Computed values

| formula | space group | case | method | V/N [Å^3/atom] |
|---|---|---|---|---|
| ThCdNAs | R-3m | -1.5% uniaxial strain along [11-20] | SevenNet-0+D3(BJ) (machine-learned potential) | 20.4 |